Simulation summary

rev-vdW-DF2 gives the band of the skeletal bend at N bonded to two C and two Mo (mixed with the Mo-N stretch of N bonded to two C and two Mo; the lower in wavenumber of 2 such; one mode per cell) at the reacting site after the step NMe2* → MeN=CH2* + H* (earlier: NMe2 is adsorbed alone) on clean Mo(110) surface (1.1 nm² cell) (remark: not checked against measurements; the product may have lower forms) an IR intensity per cell with the field normal to the surface of 0.3 km/mol. r2SCAN+rVV10 predicts that the band of the O-H stretch of hydrogen-bonded OH bonded to two Zr (one mode per cell) at the reacting site after the step O-H* + HfCl4 → O-HfCl3* + HCl on hydroxylated monoclinic ZrO2(-111), with 4.5 bridging OH per nm² (1.3 nm² cell) (remark: not checked against measurements; the product may have lower forms) has an IR intensity per cell with the field normal to the surface of 46 km/mol. DFT (PBEsol) gives the band of the O-H stretch of hydrogen-bonded OH bonded to two Hf (the highest in wavenumber of 3 such; one mode per cell) at the reacting site after the step O-H* + TaCl5 → O-TaCl4* + HCl on HfO2(-111) (monoclinic, hydroxylated, terminal OH 2.3/nm², bridging OH 2.3/nm²) (1.3 nm² cell) (remark: not checked against measurements; the product may have lower forms) an IR intensity per cell with the field normal to the surface of 290 km/mol. r2SCAN+rVV10 gives the band of the antisymmetric Si-H stretch of SiH3 bonded to Si (one mode per cell) at the reacting site after the step Si2H6(g) → Si2H5* + H* (at two neighbouring top atoms (bare Si and bare Si)) on Si(111) surface with all other sites capped by H (1.2 nm² cell) (remark: not checked against measurements; the product may have lower forms) an IR intensity per cell with the field normal to the surface of 0.9 km/mol. DFT (PBEsol) gives the band of the antisymmetric deformation of CH3 bonded to Si (6 modes per cell) at the reacting site after the step O-H* + SiMe3(NMe2) → O-SiMe3* + HNMe2 on hydroxylated hexagonal La2O3(0001) at a coverage of 10.0 OH per nm² (1.2 nm² cell) (remark: not checked against measurements; one of several forms of this termination; the product may have lower forms; rough, from few k-points) a total in-plane IR intensity per cell (both components added) of 6.8 km/mol. DFT (PBEsol) gives the band of the O-H stretch of OH bonded to Ga and In (one mode per cell) at the reacting site after the step O-H* + O-HfCl3* → (O)2HfCl2* + HCl (earlier: HfCl4 binds at O-H and loses Cl as HCl) on a-InGaZnO4 (6.9 OH/nm²) (1.2 nm² cell) (remark: not checked against measurements; one small patch, and a learned potential made the glass; the product may have lower forms) an IR intensity per cell with the field normal to the surface of 26 km/mol. DFT (PBEsol) gives the band of the rock of CH3 bonded to N (the 3rd highest in wavenumber of 4 such; one mode per cell) at the reacting site after the step SiMe3(NMe2) → SiMe3* + NMe2* on clean Au(111) surface (1.2 nm² cell) (remark: not checked against measurements; the real surface's full reconstruction is left out; the product may have lower forms) an IR intensity per cell with the field normal to the surface of 0.0 km/mol. rev-vdW-DF2 gives the band of the bend of OH bonded to two Al (the 6th highest in wavenumber of 7 such; 3 modes per cell) at the reacting site before the step O-H* + (O)2MoF4* → (O)3MoF3* + HF (earlier: MoF6 binds at O-H and loses F as HF, then the grafted group loses F as HF to another O-H) on hydroxylated α-Al2O3(0001) slab bearing 15.3 bridging OH per square nanometer of surface (1.4 nm² cell) (remark: not checked against measurements; less sure, as it couples to atoms that were held) an IR intensity per cell with the field normal to the surface of 20 km/mol. r2SCAN+rVV10 predicts that the band of the umbrella of CH3 bonded to O (3 modes per cell) at the reacting site before the step O-Hf(OMe)3* + H2S → O-Hf(OMe)2(SH)* + MeOH (earlier: Hf(OMe)4 monomer binds at O-H and loses OMe as MeOH) on α-cristobalite SiO2(101) with 4.9 single silanols per nm² (1.6 nm² cell) (remark: not checked against measurements) has an IR intensity per cell with the field normal to the surface of 0.5 km/mol. r2SCAN+rVV10 predicts that the band of the scissor of NH2 bonded to Si (5 modes per cell) at the reacting site before the step Ru(dmbd)(CO)3 → Ru(dmbd)(CO)2* + CO (dmbd = 2,3-dimethylbutadiene) on β-Si3N4(0001) with NH2 and NH coverages of 6.0 and 6.0 nm⁻² (1.5 nm² cell) (remark: not checked against measurements) has an IR intensity per cell with the field normal to the surface of 160 km/mol. rev-vdW-DF2 gives the band of the bend of GeH bonded to three Ge (16 modes per cell) on H-saturated Ge(100)-2×1 (two H per dimer, one on each Ge) (1.3 nm² cell) (remark: not checked against measurements) an IR intensity per cell with the field normal to the surface of 2.2 km/mol. r2SCAN+rVV10 gives the band of the torsion of CH3 bonded to N (3 modes per cell) at the reacting site after the step Hf(NMe2)4 → Hf(NMe2)3* + NMe2* on Ru(0001) covered by a quarter monolayer of hcp-hollow O in a (2×2) structure (1.0 nm² cell) (remark: not checked against measurements; the product may have lower forms) an IR intensity per cell with the field normal to the surface of 3.9 km/mol. DFT (PBEsol) gives the band of the antisymmetric deformation of CH3 bonded to Si (mixed with the antisymmetric deformation of CH3 bonded to N; 7 modes per cell) at the reacting site after the step SiMe3(NMe2) → SiMe3* + NMe2* on bare InAs(110) (1.6 nm² cell) (remark: not checked against measurements; the product may have lower forms) an IR intensity per cell with the field normal to the surface of 6.4 km/mol. r2SCAN+rVV10 predicts that the band of the rock of CH3 bonded to Zn (2 modes per cell) at the reacting site after the step Zn(CH3)2(g) + H* → ZnCH3* + CH4(g) (at a surface P atom; with one H on each dimer) on In0.5Ga0.5P(001)-(2×2) surface covered by H (1.3 nm² cell) (remark: not checked against measurements; the product may have lower forms) has an IR intensity per cell with the field normal to the surface of 5.2 km/mol. DFT (PBEsol) gives the band of the symmetric Mo-O stretch of O bonded to Mo and two Ti (mixed with the Mo-O stretch of O bonded to Mo and Ti; one mode per cell) at the reacting site after the step MoO2Cl2 → MoO2Cl* + Cl* on uncovered rutile TiO2(110) slab (1.1 nm² cell) (remark: not checked against measurements; the product may have lower forms; less sure, as it couples to atoms that were held) an IR intensity per cell with the field normal to the surface of 30 km/mol. r2SCAN+rVV10 predicts that the band of the antisymmetric C-H stretch of CH3 bonded to N (2 modes per cell) at the reacting site after the step SiMe3* → SiMe2* + Me* (earlier: SiMe3(NMe2) dissociates at its bond to NMe2) on bare Ir(111) (1.0 nm² cell) (remark: not checked against measurements; the product may have lower forms) has an IR intensity per cell with the field normal to the surface of 0.7 km/mol.